Computed values

| Formula | Symmetry | System | Functional | Remark | Result |
|---|---|---|---|---|---|
| Sn2Ge3SeTe4 | No. 44 | - | LDA | doubtful: it includes the strain energy of another functional's geometry | energy of formation -0.2 eV per atom |
| TiNb7(100) surface | No. 139 | film thickness 4.6 Å | r2SCAN+SOC | doubtful: it includes the strain energy of another functional's geometry | surface energy 2.2 J/m² |
| CaVCrB6 | Imm2 | - | r2SCAN+rVV10 | - | energy of formation -0.5 eV per atom |
| B20 PtAl | - | Pt-site Cu, substitution level 1/16 | r2SCAN+SOC | - | density of states within about 0.4 eV of the Fermi level 0.117 states/eV per atom |